DFT results

1. SrPd4Si2 in P42/mnm, no. 136: DFT (r2SCAN) (remark: −1.39 eV on another face) CO adsorption energy (r2SCAN) -1.686 eV
2. PtGe2 in Pnnm, (101) surface: DFT (r2SCAN) CO adsorption energy (r2SCAN) -1.211 eV